First-principles data

According to AM05, MgZnPI (P3m1) (-0.8% biaxial strain in the (0001) plane) has a lowest q = 0 optical phonon frequency ν_opt (minus sign if imaginary) of 59.13 1/cm.